DFT results

[r²SCAN] InGaZnO4 (amorphous, quench rate = 270 K/ps), O atom (bonded to 2 In and 2 Ga; 3.27 Å from the defect) at an O vacancy holding two H (charge 0; as two H on metals; the missing O was bonded to 2 Ga and 1 Zn; nearest metals Zn at 1.8 Å, Ga at 2.0 Å, Ga at 2.2 Å, In at 3.6 Å and Zn at 3.7 Å) (remark: such values missed their lab check; a learned potential made the glass; includes a lasting rearrangement of the glass): ¹⁷O C_Q = 1.43 MHz, asymmetry parameter η of the electric field gradient tensor = 0.64